formula & case & functional & remark & result \\
\hline
HF on F/H-terminated GaN(10-10) (one F atop every surface Ga, one H atop every surface N) & adsorbed without dissociation, 1.01/nm² & r²SCAN+rVV10 & not checked against measurements & binding energy to the surface (negative if bound) -0.62 eV \\
gaseous IO & name: iodine monoxide & ωB97M-V//ωB97X-D3(BJ) & - & O 2p character of the excess-electron orbital in the relaxed anion 70 %; I 5p character of the excess-electron orbital in the relaxed anion 27 %; RMS radius of the excess-electron orbital in the relaxed anion 1.6 Å \\